{"compound": "BeCu₂GeTe₂Se₂", "space_group": "C2", "method": "r2SCAN+D3(BJ)", "E_mix (ref. BeCu₂GeTe₄ and BeCu₂GeSe₄, both I4̄) [meV atom⁻¹]": 25.51}